Simulation summary

| Compound | Symmetry | Case | Functional | B0 [GPa] |
|---|---|---|---|---|
| ScMoC₂ | P6₃/mmc | - | r²SCAN | 255 |
| TiTaGaC | P63mc | - | r²SCAN | 175 |
| Sc₂CoBe₂ | Immm | - | r²SCAN | 101 |
| LiCoNiSi | F-43m | no spin | r²SCAN | 181 |
| TbPtGe | Pnma | - | PBE | 120 |
| GdZrTaB₆ | P6₃/mmc | - | r²SCAN | 232 |
| Zr₃Cd | P6₃/mmc | - | r²SCAN | 94 |
| CaHgO2 | R-3m | - | r²SCAN | 77 |